Calculated properties

Within MACE-MPA-0 (machine-learned potential), Ba3Lu4O9 (R3, No. 146) (+2.4% biaxial strain in the (10-10) plane, other dimensions held) is found to have a total energy per atom referenced to zero strain of 14.51 meV per atom and a ⟨σ_∥⟩ (tension positive) of 5.640 GPa.